Computed values

HSE06 hybrid DFT gives the point defect H(O) in orthorhombic Si₂ON₂ (disilicon dinitride oxide) (space group Cmc2₁, #36) a minimum H–Si interatomic distance in charge state +1 of 1.70 Å, an off-center distance of the H dopant, charge state +1 of 0.17 Å, a minimum H–Si interatomic distance in charge state -1 of 1.56 Å and an off-center distance of the H dopant, charge state -1 of 1.57 Å.
HISS predicts that the point defect Irᵢ in β-silicon nitride (space group P6₃/m, #176) (spin magnetic moments of 1 and 0 μB in charge states 0 and -1, respectively) (remark: such values missed their lab check) has a Franck–Condon shift d_FC in charge state 0, from the geometry of charge state -1 of 1.66 eV, a Huang–Rhys factor in charge state 0, starting from the geometry of charge state -1 of 72, an effective phonon energy at charge 0, 0/-1 configuration coordinate of 20 meV, a Franck–Condon shift d_FC in charge state -1, from the geometry of charge state 0 of 1.40 eV, a Huang–Rhys factor in charge state -1, starting from the geometry of charge state 0 of 58 and an effective phonon energy at charge -1, 0/-1 configuration coordinate of 21 meV.
RPBE//r²SCAN+rVV10 gives the reaction In(CH3)3(g) + H* → In(CH3)2* + CH4(g) (exchange with a surface group; the molecule's C atom bonds to the surface group's H atom, and the rest of the molecule stays on the surface) at a surface Al atom on H-covered AlN(0001) (H on three top atoms in four, 1.00 nm² cell) (remark: not checked against measurements; other bonds change too) a reaction energy ΔE, separated reactants → separated products of -2.32 eV.
rev-vdW-DF2//r²SCAN+rVV10 predicts that the reaction 1/2 O2(g) → O(surface) on O-adsorbed Ru(101̄0) (θ = 13.1 O/nm², initially adsorbate-free surface) (0.92 nm² slab cell) (remark: r2SCAN+rVV10 missed its lab check; r2SCAN+rVV10's magnetism here may be an artefact) has an average ΔE of reaction over the coverage range from zero to the present coverage of -2.39 eV and a coverage-averaged reaction energy, 8.7 nm⁻² → this coverage of -1.66 eV.